Simulation summary

r²SCAN with HSE06 band edges run on rutile magnesium difluoride in #136, point defect W_Mg (remark: an unsure finite-size correction; such peaks were too low in GaN) finished: emission peak energy for radiative electron capture in charge state +2 = 4.41 eV
r²SCAN with HSE06 band edges run on GaAl7N8 in Cm, C on Al's site, an ordered alloy, on the 4b site with 4 N neighbours at a mean 1.89 Å (remark: such peaks were too low in GaN; this method missed its lab check on levels) finished: photoluminescence peak energy for radiative recombination of a valence-band hole with the defect in charge state 0 = 2.61 eV
r²SCAN with HSE06 band edges + a polaron self-interaction correction run on zirconium(IV) oxide in #137, point defect Al_i (remark: a lower state may be missing; a charge may not be stable; such peaks were too low in GaN) finished: photoluminescence peak energy for radiative recombination of a valence-band hole with the defect in charge state +2 = 3.84 eV
r²SCAN with HSE06 band edges run on wurtzite beryllium monoxide in #186, point defect P_Be (remark: an unsure finite-size correction; such peaks were too low in GaN) finished: photoluminescence peak energy for radiative recombination of a valence-band hole with the defect in charge state +2 = 1.79 eV
r²SCAN with HSE06 band edges + a polaron self-interaction correction run on ordered In0.125Al0.875N in #8, point defect Ca_Al, ordered alloy, Wyckoff position 2a, coordinated by 4 N at an average distance of 1.91 Å (remark: such peaks were too low in GaN; this method missed its lab check on levels) finished: emission peak energy for radiative electron capture in charge state 0 = 2.73 eV
r²SCAN+rVV10 with HSE06 band edges run on zincblende indium monophosphide, point defect Ti_In (remark: such peaks were too low in GaN; this method missed its lab check on levels) finished: photoluminescence peak energy for radiative recombination of a valence-band hole with the defect in charge state 0 = 0.75 eV
r²SCAN with HSE06 band edges run on zinc-blende AlP in F-43m, interstitial Si (remark: a lower state may be missing; a charge may not be stable; such peaks were too low in GaN) finished: photoluminescence peak energy for radiative recombination of a valence-band hole with the defect in charge state +1 = 0.65 eV
r²SCAN+rVV10 with HSE06 band edges run on sphalerite zinc telluride, point defect Zr_Zn (remark: such peaks were too low in GaN) finished: photoluminescence peak energy for radiative recombination of a valence-band hole with the defect in charge state 0 = 1.03 eV
r²SCAN with HSE06 band edges run on bixbyite dysprosium sesquioxide, point defect Ta_i (remark: a lower state may be missing; an unsure finite-size correction; such peaks were too low in GaN) finished: photoluminescence peak energy for radiative recombination of a valence-band hole with the defect in charge state +4 = 1.62 eV
r²SCAN with HSE06 band edges run on zincblende boron nitride, point defect La_B (remark: not converged with the cell's size; such peaks were too low in GaN) finished: emission peak energy for radiative electron capture in charge state +1 = 3.89 eV
r²SCAN with HSE06 band edges + a polaron self-interaction correction run on sinoite (disilicon dinitride oxide), point defect Er_Si (remark: such peaks were too low in GaN; this method missed its lab check on levels) finished: emission peak energy for radiative electron capture in charge state 0 = 3.79 eV
r²SCAN with HSE06 band edges run on Al7BN8 in #8, point defect Mg_i, ordered alloy (remark: a lower state may be missing; the guest may have taken a host atom's site; the carriers may be the host's own; such peaks were too low in GaN) finished: photoluminescence peak energy for radiative recombination of a valence-band hole with the defect in charge state +1 = 1.59 eV
r²SCAN with HSE06 band edges run on diamond-cubic Ge in Fd-3m, S on Ge's site (remark: an unsure finite-size correction; such peaks were too low in GaN; this method missed its lab check on levels) finished: photoluminescence peak energy for radiative recombination of a valence-band hole with the defect in charge state 0 = 0.33 eV
r²SCAN with HSE06 band edges + a polaron self-interaction correction run on rutile tin(IV) oxide, point defect Sc_Sn (remark: such peaks were too low in GaN; this method missed its lab check on levels) finished: emission peak energy for radiative electron capture in charge state 0 = 0.96 eV
r²SCAN with HSE06 band edges run on anatase titanium(IV) oxide in #141, point defect C_O (remark: such peaks were too low in GaN) finished: photoluminescence peak energy for radiative recombination of a valence-band hole with the defect in charge state -2 = 1.93 eV
r²SCAN with HSE06 band edges + a polaron self-interaction correction run on wurtzite aluminium nitride in #186, point defect Na_Al (remark: such peaks were too low in GaN) finished: emission peak energy for radiative electron capture in charge state -1 = 2.63 eV